r2SCAN gives AlCsH5As3O12 [Cc] a 4s-projected electron count per As site in the occupied bands of 0.6, an arsenic 4s band centre (filled states only, valence band top at zero) of -8.94 eV, a 4p-projected electron count per As site in the occupied bands of 1.2, an arsenic 4p band centre (filled states only, valence band top at zero) of -4.84 eV, a 2p-projected electron count per O site in the occupied bands of 5.0 and an oxygen 2p band centre (filled states only, valence band top at zero) of -2.60 eV.
r2SCAN gives RuMnSrAs2 [I-4m2] a 4p-projected electron count per As site in the occupied bands of 4.0 and a normalized first moment of the occupied As 4p projected density of states about EF of -3.85 eV.
r2SCAN gives Ir5Fe2Mn [Pbam] a 3d-projected electron count per Mn site in the occupied bands of 5.6, a normalized first moment of the occupied Mn 3d projected density of states about EF of -3.09 eV, a 3d-projected electron count per Fe site in the occupied bands of 6.5, a normalized first moment of the occupied Fe 3d projected density of states about EF of -3.58 eV, a 5d-projected electron count per Ir site in the occupied bands of 8.0 and a normalized first moment of the occupied Ir 5d projected density of states about EF of -3.48 eV.
r2SCAN gives K2BaN4O8 [C2/m] a 2p-projected electron count per O site in the occupied bands of 4.5 and an oxygen 2p band centre (filled states only, valence band top at zero) of -3.92 eV.
r2SCAN predicts that BiAu5Pd4 [C2/m] has a 6p-projected electron count per Bi site in the occupied bands of 3.0 and a normalized first moment of the occupied Bi 6p projected density of states about EF of -4.18 eV.
r2SCAN gives BiCm3Sn4O14 [R-3m] a number of electrons in occupied 5f states per curium atom of 7.1, a centre of the filled Cm 5f band with respect to the valence band maximum of -1.20 eV, a 5s-projected electron count per Sn site in the occupied bands of 0.6, a tin 5s band centre (filled states only, valence band top at zero) of -6.98 eV, a 5p-projected electron count per Sn site in the occupied bands of 0.9 and a tin 5p band centre (filled states only, valence band top at zero) of -4.46 eV.
r2SCAN predicts that InFeCu2S4 [I-42m] has a 5p-projected electron count per In site in the occupied bands of 1.6, a 3p-projected electron count per S site in the occupied bands of 4.9 and a sulfur 3p band centre (filled states only, valence band top at zero) of -3.88 eV.
r2SCAN gives MnNb2Ta [P4/mmm] a 5d-projected electron count per Ta site in the occupied bands of 4.0, a normalized first moment of the occupied Ta 5d projected density of states about EF of -1.82 eV, a 4d-projected electron count per Nb site in the occupied bands of 4.3, a normalized first moment of the occupied Nb 4d projected density of states about EF of -1.96 eV, a 3d-projected electron count per Mn site in the occupied bands of 5.7 and a normalized first moment of the occupied Mn 3d projected density of states about EF of -2.12 eV.
r2SCAN predicts that Mg2RhGe2 [C2/m] has a 4d-projected electron count per Rh site in the occupied bands of 8.6, a normalized first moment of the occupied Rh 4d projected density of states about EF of -2.88 eV, a 4s-projected electron count per Ge site in the occupied bands of 1.6, a normalized first moment of the occupied Ge 4s projected density of states about EF of -8.96 eV, a 4p-projected electron count per Ge site in the occupied bands of 3.4 and a normalized first moment of the occupied Ge 4p projected density of states about EF of -3.39 eV.
r2SCAN gives IrLaB [Cmce] a 2p-projected electron count per B site in the occupied bands of 2.4 and a normalized first moment of the occupied B 2p projected density of states about EF of -3.39 eV.
r²SCAN+rVV10 predicts that PdAuBr4 [P-1] has a 4d-projected electron count per Pd site in the occupied bands of 8.9, a palladium 4d band centre (filled states only, valence band top at zero) of -2.64 eV, a 5d-projected electron count per Au site in the occupied bands of 9.5, a gold 5d band centre (filled states only, valence band top at zero) of -3.83 eV, a 4p-projected electron count per Br site in the occupied bands of 5.3 and a bromine 4p band centre (filled states only, valence band top at zero) of -3.29 eV.
r²SCAN+rVV10 predicts that plumbous oxide [Fmm2] has a 6s-projected electron count per Pb site in the occupied bands of 1.7, a lead 6s band centre (filled states only, valence band top at zero) of -6.03 eV, a 6p-projected electron count per Pb site in the occupied bands of 1.2, a lead 6p band centre (filled states only, valence band top at zero) of -2.57 eV, a 2p-projected electron count per O site in the occupied bands of 4.9 and an oxygen 2p band centre (filled states only, valence band top at zero) of -2.29 eV.
r2SCAN predicts that Mo3W2Ta [P4/mmm] has a 5d-projected electron count per Ta site in the occupied bands of 3.9, a normalized first moment of the occupied Ta 5d projected density of states about EF of -2.46 eV, a 5d-projected electron count per W site in the occupied bands of 4.8, a normalized first moment of the occupied W 5d projected density of states about EF of -2.93 eV, a 4d-projected electron count per Mo site in the occupied bands of 5.3 and a normalized first moment of the occupied Mo 4d projected density of states about EF of -2.71 eV.
r²SCAN+rVV10 predicts that SnCuSbTe3 [P21/m] has a 3d-projected electron count per Cu site in the occupied bands of 9.8, a normalized first moment of the occupied Cu 3d projected density of states about EF of -2.64 eV, a 5s-projected electron count per Sn site in the occupied bands of 1.9, a normalized first moment of the occupied Sn 5s projected density of states about EF of -6.63 eV, a 5p-projected electron count per Sn site in the occupied bands of 2.0 and a 5s-projected electron count per Sb site in the occupied bands of 1.9.
r²SCAN+rVV10 predicts that C12H11N3O2 [P-1] has a 2p-projected electron count per C site in the occupied bands of 2.8, a carbon 2p band centre (filled states only, valence band top at zero) of -5.03 eV, a 1s-projected electron count per H site in the occupied bands of 0.7, a hydrogen 1s band centre (filled states only, valence band top at zero) of -5.92 eV, a 2p-projected electron count per O site in the occupied bands of 4.4 and an oxygen 2p band centre (filled states only, valence band top at zero) of -4.34 eV.
r2SCAN gives Sr2Pt4ZnAs3 [P-4m2] a 5d-projected electron count per Pt site in the occupied bands of 9.0, a normalized first moment of the occupied Pt 5d projected density of states about EF of -3.60 eV, a 3d-projected electron count per Zn site in the occupied bands of 10, a normalized first moment of the occupied Zn 3d projected density of states about EF of -7.68 eV, a 4s-projected electron count per As site in the occupied bands of 1.7 and a normalized first moment of the occupied As 4s projected density of states about EF of -11.93 eV.
r²SCAN+rVV10 gives NbAgCs2Se4 [Fddd] a 5p-projected electron count per Cs site in the occupied bands of 6.0, a cesium 5p band centre (filled states only, valence band top at zero) of -7.94 eV, a 4d-projected electron count per Ag site in the occupied bands of 9.8, a silver 4d band centre (filled states only, valence band top at zero) of -3.56 eV, a 4d-projected electron count per Nb site in the occupied bands of 4.0 and a 4p-projected electron count per Se site in the occupied bands of 4.7.
r2SCAN predicts that In2AuIr2La5 [P4/mbm] has a 5d-projected electron count per Au site in the occupied bands of 9.6, a normalized first moment of the occupied Au 5d projected density of states about EF of -4.98 eV, a 5s-projected electron count per In site in the occupied bands of 1.3, a normalized first moment of the occupied In 5s projected density of states about EF of -5.22 eV, a 5p-projected electron count per In site in the occupied bands of 2.0 and a normalized first moment of the occupied In 5p projected density of states about EF of -1.53 eV.
r2SCAN gives Al2GaPtBa [I4mm] a 5p-projected electron count per Ba site in the occupied bands of 5.9, a normalized first moment of the occupied Ba 5p projected density of states about EF of -13.10 eV, a 5d-projected electron count per Pt site in the occupied bands of 9.1, a normalized first moment of the occupied Pt 5d projected density of states about EF of -3.54 eV, a 4s-projected electron count per Ga site in the occupied bands of 1.3 and a normalized first moment of the occupied Ga 4s projected density of states about EF of -5.98 eV.
r²SCAN+rVV10 gives Ag4Br2Cl2F [C2/m] a 4d-projected electron count per Ag site in the occupied bands of 9.8, a normalized first moment of the occupied Ag 4d projected density of states about EF of -2.57 eV, a 4p-projected electron count per Br site in the occupied bands of 5.4, a normalized first moment of the occupied Br 4p projected density of states about EF of -2.99 eV, a 3p-projected electron count per Cl site in the occupied bands of 5.5 and a normalized first moment of the occupied Cl 3p projected density of states about EF of -3.12 eV.
r²SCAN+rVV10 gives C13H10BrNO2 [P-1] a 2p-projected electron count per C site in the occupied bands of 2.7, a carbon 2p band centre (filled states only, valence band top at zero) of -5.35 eV, a 1s-projected electron count per H site in the occupied bands of 0.7, a hydrogen 1s band centre (filled states only, valence band top at zero) of -5.76 eV, a 2p-projected electron count per O site in the occupied bands of 4.5 and an oxygen 2p band centre (filled states only, valence band top at zero) of -4.27 eV.
r2SCAN gives PdRhCaP2 [I-4m2] a 4d-projected electron count per Rh site in the occupied bands of 8.5, a normalized first moment of the occupied Rh 4d projected density of states about EF of -3.01 eV, a 4d-projected electron count per Pd site in the occupied bands of 9.3, a normalized first moment of the occupied Pd 4d projected density of states about EF of -4.17 eV, a 3p-projected electron count per P site in the occupied bands of 3.8 and a normalized first moment of the occupied P 3p projected density of states about EF of -5.02 eV.
r²SCAN+U+rVV10 predicts that PtCu2CsCl8 [R-3] has a 5p-projected electron count per Cs site in the occupied bands of 6.0, a normalized first moment of the occupied Cs 5p projected density of states about EF of -6.68 eV, a 3d-projected electron count per Cu site in the occupied bands of 9.6, a normalized first moment of the occupied Cu 3d projected density of states about EF of -2.85 eV, a 5d-projected electron count per Pt site in the occupied bands of 8.1 and a normalized first moment of the occupied Pt 5d projected density of states about EF of -4.46 eV.
r2SCAN predicts that AgBOF2 [P21/c] has a 2p-projected electron count per F site in the occupied bands of 5.6 and a fluorine 2p band centre (filled states only, valence band top at zero) of -4.97 eV.